## ScCo$_3$Si$_2$ (C2/m, no. 12)
r²SCAN results
average Bader volume per Sc atom: 10.4 Å^3
average Bader volume per Co atom: 13.2 Å^3
average Bader volume per Si atom: 13.5 Å^3

## La$_2$Cu$_2$SnGe (P-6m2, no. 187)
r²SCAN results
average Bader volume per La atom: 23.2 Å^3
average Bader volume per Cu atom: 18.8 Å^3
average Bader volume per Sn atom: 30.6 Å^3
average Bader volume per Ge atom: 27.3 Å^3

## K$_2$Cr$_2$HAsO$_{10}$ (P3$_2$, no. 145)
r²SCAN results
average Bader volume per K atom: 19.4 Å^3
average Bader volume per Cr atom: 7.5 Å^3
average Bader volume per H atom: 1.3 Å^3
average Bader volume per As atom: 8.0 Å^3
average Bader volume per O atom: 18.5 Å^3

## Ba$_2$Ni$_2$Cu (Immm, no. 71)
r²SCAN results
average Bader volume per Ba atom: 27.4 Å^3
average Bader volume per Ni atom: 21.1 Å^3
average Bader volume per Cu atom: 20.7 Å^3